Computed values

- bismuth dioxide (BiO$_2$) [C2/c, #15], [001] axis strained uniaxially by +2%: PET-MAD-S 1.6 (machine-learned potential) elastic strain energy 1.811 meV/atom, axial stress under uniaxial loading (tensile positive) 1.944 GPa
- Ir$_7$Ti [Fm-3m, #225], +1% (001) biaxial strain: GFN1-xTB (tight binding) elastic strain energy 3.311 meV/atom, mean in-plane stress σ$_∥$ (positive = tensile) 3.414 GPa
- Bi$_2$RbCsS$_4$ [C2, #5], under +1.2% shear between [100] and [010]: r2SCAN elastic strain energy 0.113 meV/atom, shearing stress (τ) 0.084 GPa
- ferroelectric lithium tantalate [R3c, #161], (0001)-plane biaxial strain: +4.5%, cell clamped out of plane: PBEsol elastic strain energy 30.60 meV/atom, mean in-plane stress σ$_∥$ (positive = tensile) 9.263 GPa